At the r2SCAN+rVV10 level, Al2RhSe5 in C2/m shows a magnetic moment per atom of 0.00 Bohr magnetons per atom.
According to r2SCAN+rVV10, PbSnSe3 in Pnma, No. 62 has a volume per atom of 26.4 Å3/atom.
According to DFT (r2SCAN), YMn2Al2 in I4/mmm, No. 139 has a volume per atom of 19.1 Å3/atom.
At the r2SCAN+rVV10 level, Cs4Cu3AuTe14Se2 in P1, No. 1 shows a volume per atom of 34.3 Å3/atom.
According to DFT (r2SCAN), BaMoS3 in Pnma, No. 62 (spin-unpolarized) has an E_f of -1.36 eV/atom.
According to r2SCAN+U, Gd3TiO6 in I-4m2, No. 119 (remark: the magnetic order is undecided) has a magnetic moment per atom of 0.00 Bohr magnetons per atom.
At the DFT (r2SCAN) level, Sr5Sn2Ge in P4/mbm, No. 127 shows a magnetic moment per atom of 0.00 Bohr magnetons per atom.
According to DFT (r2SCAN), Co2Ge3S8 in P-4, No. 81 has a volume per atom of 21.5 Å3/atom.
At the DFT (r2SCAN) level, Sr3In2N4 in C2/m, No. 12 (spin-unpolarized) shows an E_f of -0.56 eV/atom.
At the r2SCAN+rVV10 level, LaRhO3 in Pnma, No. 62 shows a modulus of elasticity in shear of 63 GPa and an E of 170 GPa.
According to r2SCAN+rVV10, CaAuSb in P6_3/mmc, No. 194 has a modulus of elasticity in shear of 29 GPa and an E of 75 GPa.
According to r2SCAN+rVV10, Cu3SiTe in Cmcm, No. 63 has a calculated band gap Eg of 0.00 eV.